DFT results

When KIn2CrCl6 (P21/c) is calculated with r2SCAN+U+rVV10, the nearest neighbours (Cr–Cl) is 2.36 Å, the nearest neighbours (In–Cl) is 3.02 Å and the nearest neighbours (K–Cl) is 3.03 Å.
We ran DFT (r2SCAN) on LaCu2Al (P63/mmc) and found that its nearest neighbours (Cu–Al) is 2.50 Å and its nearest neighbours (La–Cu) is 2.98 Å.